Q: What does ωB97M-V/SMD//B3LYP-D4 give for the second intermediate that forms as H<sub>3</sub>PO<sub>4</sub> cleaves the Si–N bond of an aqueous Si(NH<sub>2</sub>)<sub>2</sub>(OH)-NHSiH<sub>3</sub> cluster representing silicon nitride (4 further explicit waters, etchant at 1 mol/L, associative path; at this point: adduct)?
A: The WBI(Si–N_leaving) is 0.79, the partial charge on the central Si from IAO population analysis is 1.80 e and the IAO partial charge of the leaving nitrogen atom is -1.19 e.

Task: estimate the r2SCAN meta-GGA result for platinum diffusing by the vacancy mechanism in NbC (niobium carbide) (Fm-3m) (on Nb's site, paired with a vacancy of Nb) (remark: not checked against measurements; activation energies built on it missed their lab check).
Answer: 3D migration barrier 3.94 eV and maximum saddle-point energy of the dopant-moving jumps, with the lowest dopant–vacancy pair as zero 3.94 eV

Q: What does r2SCAN meta-GGA give for gold hopping between interstitial positions in Mo<sub>3</sub>Si (trimolybdenum silicide) (Pm-3n)?
A: The Q<sub>B</sub>(Au, TS) from Bader charge analysis is -1.43 e, the magnetic moment of Au at the transition state is 0 μ_B, the relaxation volume ΔV<sub>rel</sub> at the transition state is 29.0 Å³, the minimum Au-Si distance at the transition state is 2.13 angstrom and the minimum Au-Mo distance at the transition state is 2.41 angstrom.

Task: estimate the ωB97M-V/SMD//B3LYP-D4 with no outer waters result for the aqueous half-reaction [TiOF2(OH)2]²⁻ + H2O + H⁺ + e⁻ ⇌ [TiF2(OH)3(H2O)]²⁻ (remark: this method missed its lab check; the method's mean absolute error on like measurements is 0.49 V).
Answer: standard potential E° vs. SHE -0.78 V

Q: What does r2SCAN meta-GGA give for the 13 non-hydroxyl O atoms (those within 4 Å of the defect) at interstitial H (charge +1; as a hydroxyl; nearest metals Ga at 2.4 Å, Zn at 2.6 Å, In at 2.7 Å, Ga at 3.2 Å and Zn at 3.3 Å) in low-density amorphous structure of InGaZnO<sub>4</sub> at 4.75 grams per cubic centimetre (remark: not checked against measurements; a learned potential made the glass; includes a lasting rearrangement of the glass; without the cell's charged background, about 0.2 eV higher per unit of positive charge)?
A: The initial-state contribution to the mean oxygen 1s binding-energy shift from the same atoms in the absence of the defect is -0.05 eV.

Q: What does HSE06 ΔSCF on r²SCAN geometries give for Vac<sub>N</sub>-Sc<sub>Al</sub> in AlN (aluminum nitride) (charge +3, atom: N with 3 Al at 1.88 to 1.89 Å and 1 Sc at 2.00 Å, 2.0 Å from the defect) (remark: such values missed their lab check)?
A: The N 1s core-electron binding energy shift (ΔCEBE) relative to the pristine lattice is 1.04 eV.

Q: What does r2SCAN meta-GGA give for an O atom (bonded to 2 In and 2 Zn; 2.83 Å from the defect) at interstitial H (charge -1; as H on metal; nearest metals Zn at 1.7 Å, In at 1.9 Å, Zn at 2.7 Å, Zn at 2.8 Å and Zn at 3.0 Å) in amorphous In-Zn oxide (In:Zn = 1:5) (remark: not checked against measurements; a learned potential made the glass; usually not the lowest form at this charge; includes a lasting rearrangement of the glass; without the cell's charged background, about 0.2 eV higher per unit of positive charge; with the core hole its sign may differ)?
A: The O 1s BE shift (initial state only) vs. mean O BE of the defect-free film is -0.06 eV and the O 1s binding energy shift in the initial-state approximation, relative to the same atom without the defect is 0.13 eV.

Task: estimate the optB88-vdW//rev-vdW-DF2 result for the reaction Al(CH3)(Cp)* → Al(Cp)* + CH3* on Al-terminated D023-ZrAl3(110) (remark: this method puts whole depositions too far uphill).
Answer: ΔE of reaction with adsorbates at infinite separation -0.05 eV

Q: What does HSE06 on r²SCAN geometries give for a Ga atom (bonded to 4 O; 3.87 Å from the defect) at interstitial H (charge -1; as H on metal; nearest metals Zn at 1.5 Å, Zn at 2.0 Å, Zn at 2.7 Å, Zn at 2.8 Å and Zn at 3.0 Å) in amorphous GaZnO_x (Ga/Zn = 1/5) (remark: such values missed their lab check; a learned potential made the glass; usually not the lowest form at this charge; the sign means little, as η is near 1)?
A: The C_Q (e²qQ/h) of ⁷¹Ga is 14.1 MHz.

Q: What does PBE0-D3(BJ)//ωB97X-D3(BJ) give for SiH(CH<sub>3</sub>)<sub>2</sub>(NH<sub>2</sub>) + NH<sub>3</sub> → SiH(CH<sub>3</sub>)(NH<sub>2</sub>)<sub>2</sub> + CH<sub>4</sub> (gas-phase protonolysis) (remark: the same calculation in ωB97M-V missed its lab check on activation energies)?
A: The H(TS) − H(separated reactants) at 298 K on the singlet (S = 0) surface is 170.9 kJ mol⁻¹.

Task: estimate the harmonic transition-state theory on rev-vdW-DF2 result for the reaction MoCp2Cl2* → MoCp2Cl* + Cl* on Mo(110) precovered with 3.4 C2H5 per nm² (1.75 nm² cell) (remark: this method missed its lab check on clean surfaces' barriers; an adsorbed state may be short-lived; it may split as it lands; may be too fast, as any rise to the separated fragments isn't counted).
Answer: log10(k<sub>f</sub>/s⁻¹) at 200 °C 9.4, log10(k<sub>f</sub>/s⁻¹) at 300 °C 9.9 and log10(k<sub>f</sub>/s⁻¹) at 400 °C 10.2

Q: What does ωB97X-D3(BJ) give for the gas-phase ligand exchange Ti(CH3)Cl3 + Al(N(CH3)2)3 → Ti(N(CH3)2)Cl3 + Al(N(CH3)2)2(CH3)?
A: The length of the first reactant's titanium–carbon bond undergoing reaction is 2.01 angstrom, the Mayer bond order (MBO) of the reactive Ti–C bond in the first reactant is 1.20, the Hirshfeld charge of Ti in the first reactant is 0.45 e, the internuclear distance of the reacting Al–N bond in the second reactant is 1.78 angstrom, the Mayer bond index for the Al-N bond that reacts in the second reactant is 1.11 and the q<sub>Hirshfeld</sub>(Al) in reactant 2 is 0.58 e.

Task: estimate the r²SCAN on HSE06 geometries result for N<sub>Ge</sub>-Ga<sub>Ge</sub> in Ge (germanium) (at the measured lattice, charge -1, spin 1/2, about C3v symmetry, nucleus: Ge with 4 Ge at 2.44 to 2.50 Å, 2.5 Å from the atom with the most spin, mean of 6 alike) (remark: the cell is far too small for this state; sensitive to the k-mesh).
Answer: net spin within the atom's Voronoi cell 0.020 electrons

Q: What does r²SCAN+rVV10 on rev-vdW-DF2 geometries give for an ordered monolayer of the phosphonic acid C6H6F9O3P (R-PO(OH)2 → RPO3H* + H*, R = 1H,1H,2H,2H-perfluorohexyl, H* on a surface anion) on bare GaN(10-10) (2.03 molecules per nm², 1 per cell) (remark: this kind of calculation missed its lab check; such changes were mostly too negative; protons moved, so the layer isn't quite the equation's product)?
A: The vacuum level shift ΔE<sub>vac</sub> on coating, excluding band bending is 1.17 eV.

Q: What does DD-PBE0 on HSE06 geometries give for Ga on Ti's site next to a vacancy of O in rutile TiO2 (P42/mnm) (charge 0, spin 1/2, about C1 symmetry, nucleus: Ti with 6 O at 1.84 to 2.06 Å, 2.82 Å from the atom with the most spin) (remark: hardly checked against measurements for such a metal; the defect's images may have set the spin's place; the orbital term is left out, and may be large)?
A: The dipolar hyperfine constant T for ⁴⁷Ti (A∥ = a<sub>iso</sub> + 2T) is -1.60 MHz.

Task: estimate the PBEsol ΔSCF on r²SCAN+rVV10 geometries result for a surface Si atom (bonded to 3 Si, and to Si of the adsorbate; 0.4 Å below the adsorbate-free surface's top heavy atom) beside reacted SiH2(NHtBu)2 (split into C8H21N2Si (on Si) and H (on Si)) on bare Si(100), with buckled dimers (p(2×2)) (coverage 0.42 per nm²) (remark: its lab check passed, but had no case like this; other products may be lower).
Answer: Si 2p3/2 BE (vs. E<sub>vac</sub> of the adsorbate-free surface, one-point calibration to experiment) 104.45 eV and Si 2p3/2 chemical shift referenced to the substrate's own Si 2p3/2 line 0.11 eV